G0W0@ωB97X-D3(BJ)//ωB97X-D3(BJ) run on gaseous ZrCl3(NEt2), name: trichloro(diethylamido)zirconium (remark: not checked against measurements) finished: binding energy of occupied level 19 counted down from the HOMO, degenerate levels counted once = 38.0 eV
G0W0@ωB97X-D3(BJ)//ωB97X-D3(BJ) run on gaseous FeI2(CO)2, name: dicarbonyldiiodoiron (remark: not checked against measurements; a ground state's spin is unsure) finished: binding energy of occupied level 19 counted down from the HOMO, degenerate levels counted once = 17.9 eV, binding energy of occupied level 20 counted down from the HOMO, degenerate levels counted once = 20.5 eV, binding energy of occupied level 21 counted down from the HOMO, degenerate levels counted once = 20.8 eV, binding energy of occupied level 22 counted down from the HOMO, degenerate levels counted once = 20.8 eV, binding energy of occupied level 23 counted down from the HOMO, degenerate levels counted once = 37.1 eV